DFT results

compound & symmetry & system & theory & remark & result \\
\hline
Mg2Cd2HgTe5 & #160 & (0001) plane strained biaxially by -2.4% & HSE06 & - & volume 34 Å³ per atom \\
CoCuSn4 & P4/mmm & - & LAK & - & volume 22 Å³ per atom \\
Ba2TiMnSe6 & P-3m1 & +2.25% biaxial strain in the (0001) plane & SCAN & not the ground state & net magnetic moment 0.3 μB per atom \\
KCa2InI6 & #146 & - & r2SCAN & without LO-TO splitting & highest zone-center phonon frequency 175 cm⁻¹ \\
LiCo2GaO4 & #121 & - & PBEsol & not the ground state & net magnetic moment 0.8 μB per atom \\
Rb5BrI4 & I4/mmm & - & PET-MAD-S 1.6 (machine-learned potential) & - & shear modulus (Hill average) 6.54 GPa; Young's modulus (Hill average) 16.27 GPa; elastic constant C11 18.88 GPa; elastic constant C12 10.80 GPa; elastic constant C13 1.87 GPa; elastic constant C33 28.13 GPa \\
La2AuCuGe2 & #156 & - & PBEsol & - & bulk modulus 85 GPa \\
ZrRhPdAl & I-4m2 & - & PBEsol & without LO-TO splitting & highest zone-center phonon frequency 309 cm⁻¹ \\
LaTiP2 & #166 & - & PET-OMAD-S (machine-learned potential) & - & volume 20 Å³ per atom \\
ZnY2O4 & #227 & - & rSCAN & - & hole mass (harmonic mean over directions) 1.124 m_e \\
hexagonal Na3P & P63/mmc & - & HSE06 & - & computed smallest direct gap 1.137 eV \\
Sn4GeSi3 & #160 & +4.5% shear, axes [1-100] and [0001] & SevenNet-l3i5 (machine-learned potential) & - & energy relative to the unstrained cell 1.972 meV/atom; shear stress 0.489 GPa \\